Calculated properties

crystal; case; theory; remark; segregation energy at the most stable site, relative to a substitutional site in bulk Ru (negative = favorable segregation) [eV]
Ru (hcp) sigma-7 (21-30)[0001] symmetric tilt boundary containing Sb; one solute atom per 0.61 nm²; GGA-PBEsol; the same calculation in r2SCAN missed its lab check; -1.49